DFT results

Crystal  System  Method  Remark  Al 2p3/2 BE (vs. E$_{vac}$ of the adsorbate-free surface, one-point calibration to experiment) [eV]
bare α-Al2O3(0001)  surface Al atom (bonded to 3 O, and to F of the adsorbate; 0.6 Å above the adsorbate-free surface's top heavy atom) beside intact adsorbed WF6, coverage 0.73 per nm²  HSE06 ΔSCF on r²SCAN+rVV10 geometries  its lab check passed, but had no case like this; partly dissociated, with a bond stretched by over 18%; its calibration, in a metal, may not carry over; at best metastable, as a reacted form is lower; a bond of the surface opens  79.43